{"formula": "Sn2Si3C2Ge3", "sg": "Cm, #8", "case": "(010)-oriented surface, 3.8 Å thick film", "xc": "DFT-r2SCAN", "remark": "doubtful: it includes the strain energy of another functional's geometry", "γ_surf [J m⁻²]": 0.76}
{"formula": "ordered Si0.5Ge0.5", "sg": "Cm, #8", "case": "neutral Ge vacancy (V(Ge)) (site 4 of 6), Ge-rich case, periodic cell with 36 atoms", "xc": "MACE-MPA-0 (machine-learned potential)", "E_f [eV]": 2.28}